Calculated properties

Compound & System & Theory & Remark & Result \\
\hline
Y-doped wurtzite AlN with Y on 33.3% of cation sites & (0001) film, -1% epitaxial strain, one Al$_{32}$Y$_{16}$N$_{48}$ SQS supercell & DFT (LDA) & not checked against measurements & unit-cell edge length a 3.291 Å; unit-cell edge c 5.167 Å \\
polar orthorhombic (Pca21) ZrO2 with Er on 6.25% of the cation sites and compensating vacancies on 1.56% of the O sites & (111) film at +2% biaxial strain, one quasi-random Zr30Er2O63 cell & DFT-r2SCAN & not checked against measurements & unit-cell edge length a 5.335 Å; b 5.129 Å; unit-cell edge c 5.155 Å \\
wurtzite GaN with Sc on 50% of the cation sites & stress-free, one quasi-random Ga24Sc24N48 cell & DFT (LDA) & - & unit-cell edge length a 3.358 Å; unit-cell edge c 5.008 Å \\
layered hexagonal (held flat) GaN with Y on 4.17% of the cation sites & stress-free, one quasi-random Ga46Y2N48 cell & DFT-r2SCAN & not checked against measurements & unit-cell edge length a 3.332 Å; unit-cell edge c 4.751 Å \\
cubic rocksalt (B1) AlN doped with silicon on 18.8% of the cation sites, charge-balanced by vacancies on 6.25% of the cation sites & cell and ions relaxed to zero stress, single Al$_{36}$Si$_{9}$N$_{48}$ SQS cell & DFT-PBEsol & not checked against measurements & unit-cell edge length a 4.015 Å \\
the 180° domain wall on (21-30) in wurtzite Al0.870Sc0.130N & an IDB* with a kink every 2½ cells, whose step moves those kinks, one random arrangement of 216 sites & r2SCAN+rVV10 & - & unit-cell parameter a in the single-domain state 3.160 Å; c-axis lattice constant of the single-domain state 5.003 Å \\
polar orthorhombic (Pca21) Hf0.5Zr0.5O2 with Al on 6.25% of the cation sites, compensating vacancies on 1.56% of the O sites and uncompensated vacancies on 1.56% of the O sites & stress-free, one quasi-random Hf15Zr15Al2O62 cell & DFT-HSE06 & not checked against measurements & unit-cell edge length a 5.240 Å; b 5.018 Å; unit-cell edge c 5.048 Å \\
rutile-phase TiO$_{2}$ containing 2 Al in place of Ti and 2 F in place of O per 8 formula units & minimum-energy configuration among those examined, no residual stress, sp. gr. Cm, rutile parent-cell axes (a ≤ b) & DFT-PBEsol & not checked against measurements & unit-cell edge length a 4.584 Å; lattice constant b 4.584 Å; cell parameter along the c axis 2.911 Å; volume per formula unit 30.57 Å3; max. cell-angle deviation from 90° 1.9 deg \\
gallium-doped ZrO$_{2}$ in the polar Pca2_1 phase, Ga on 6.25% of cation sites with compensating V_O on 1.56% of O sites & (111) film, +1% epitaxial strain, one Zr$_{30}$Ga$_{2}$O$_{63}$ SQS supercell & r2SCAN+rVV10 & not checked against measurements & unit-cell edge length a 5.289 Å; b 5.064 Å; unit-cell edge c 5.086 Å \\
Sc-doped wurtzite AlN with Sc on 50% of cation sites & (0001) film, -1% epitaxial strain, one Al$_{24}$Sc$_{24}$N$_{48}$ SQS supercell & DFT-r2SCAN & not checked against measurements & unit-cell edge length a 3.343 Å; unit-cell edge c 4.979 Å \\
Al-doped layered hexagonal Ga$_{0.75}$Sc$_{0.25}$N (50% of cation sites, layers held flat) & cell and ions relaxed to zero stress, single Al$_{24}$Sc$_{12}$Ga$_{12}$N$_{48}$ SQS cell & DFT-r2SCAN & - & unit-cell edge length a 3.406 Å; unit-cell edge c 4.357 Å \\
polar orthorhombic (Pca21) HfO$_{2}$ with Sn on 18.8% of the cation sites & cell and ions relaxed to zero stress, single Hf$_{26}$Sn$_{6}$O$_{64}$ SQS cell & r2SCAN+rVV10 & not checked against measurements & unit-cell edge length a 5.252 Å; b 5.009 Å; unit-cell edge c 5.053 Å \\
Pca21-phase Hf$_{0.5}$Zr$_{0.5}$O$_{2}$ doped with 6.25% Gd and 3.12% Ge (cation-site basis) and containing 1.56% compensating O vacancies (O-site basis) & cell and ions relaxed to zero stress, single Zr$_{15}$Hf$_{14}$Gd$_{2}$GeO$_{63}$ SQS cell & r2SCAN+rVV10 & not checked against measurements & unit-cell edge length a 5.258 Å; b 5.064 Å; unit-cell edge c 5.094 Å \\
Mg-doped wurtzite BeO with Mg on 8.33% of cation sites & cell and ions relaxed to zero stress, single Be$_{44}$Mg$_{4}$O$_{48}$ SQS cell & r2SCAN+rVV10 & not checked against measurements & unit-cell edge length a 2.741 Å; unit-cell edge c 4.413 Å \\
La-doped wurtzite Al$_{0.67}$Sc$_{0.33}$N with La on 8.33% of cation sites & (0001) film, +2% epitaxial strain, one Al$_{28}$Sc$_{16}$La$_{4}$N$_{48}$ SQS supercell & DFT (LDA) & not checked against measurements & unit-cell edge length a 3.374 Å; unit-cell edge c 4.887 Å \\
Be-doped rock-salt MgO (4 Be replacing Mg in 16 formula units) & (001) epilayer with +2% biaxial strain, single SQS realization, P1 symmetry, pseudocubic lattice constants a ≤ b & DFT-PBEsol & not checked against measurements & unit-cell edge length a 4.246 Å; lattice constant b 4.252 Å; cell parameter along the c axis 4.137 Å; volume per formula unit 18.66 Å3; max. cell-angle deviation from 90° 1.5 deg \\
Y-doped layered hexagonal GaN (16.7% of cation sites, layers held flat) & epitaxially strained to the (0001) plane of the wurtzite phase at +3% biaxial strain, single Ga$_{40}$Y$_{8}$N$_{48}$ SQS & DFT-r2SCAN & not checked against measurements & unit-cell edge length a 3.391 Å; unit-cell edge c 4.862 Å \\
Pca21-phase HfO$_{2}$ doped with 12.5% Gd and 6.25% Ge (cation-site basis) and containing 3.12% compensating O vacancies (O-site basis) & cell and ions relaxed to zero stress, single Hf$_{26}$Gd$_{4}$Ge$_{2}$O$_{62}$ SQS cell & DFT-HSE06 & not checked against measurements & unit-cell edge length a 5.256 Å; b 5.099 Å; unit-cell edge c 5.118 Å \\
planar-constrained hexagonal h-AlN with 4.17% of the cations replaced by Zn and 4.17% by Hf & cell and ions relaxed to zero stress, single Al$_{44}$Zn$_{2}$Hf$_{2}$N$_{48}$ SQS cell & DFT (LDA) & not checked against measurements & unit-cell edge length a 3.299 Å; unit-cell edge c 4.153 Å \\
zinc blende AlN with Zn on 8.33% of the cation sites and Zr on 8.33% of the cation sites & stress-free, one quasi-random Al40Zn4Zr4N48 cell & DFT-PBEsol & not checked against measurements & unit-cell edge length a 4.441 Å \\
rutile-structured TiO$_{2}$ with 2 aluminum substituted for titanium and 1 missing oxygen atom per 8 formula units & pseudomorphic (110) film on RuO$_{2}$, lowest-energy arrangement identified, monoclinic Cm, parent rutile axes, a ≤ b & DFT (LDA) & not checked against measurements & unit-cell edge length a 4.430 Å; lattice constant b 4.430 Å; cell parameter along the c axis 3.078 Å; volume per formula unit 30.19 Å3; max. cell-angle deviation from 90° 1.7 deg \\
Hf-doped wurtzite GaN with Hf on 18.8% of cation sites and charge-compensating vacancies on 6.25% of cation sites & cell and ions relaxed to zero stress, single Ga$_{36}$Hf$_{9}$N$_{48}$ SQS cell & r2SCAN+rVV10 & not checked against measurements & unit-cell edge length a 3.262 Å; unit-cell edge c 5.153 Å \\
rutile-structured TiO$_{2}$ with 1 lead substituted for titanium and 1 missing oxygen atom per 8 formula units & minimum-energy configuration among those examined, no residual stress, sp. gr. Cm, rutile parent-cell axes (a ≤ b) & DFT-PBEsol & not checked against measurements; the rutile cell is partly reconstructed & unit-cell edge length a 4.678 Å; lattice constant b 4.678 Å; cell parameter along the c axis 2.965 Å; volume per formula unit 32.40 Å3; max. cell-angle deviation from 90° 2.8 deg \\
Ga-doped wurtzite AlN with Ga on 83.3% of cation sites & cell and ions relaxed to zero stress, single Ga$_{40}$Al$_{8}$N$_{48}$ SQS cell & DFT-PBEsol & - & unit-cell edge length a 3.170 Å; unit-cell edge c 5.157 Å \\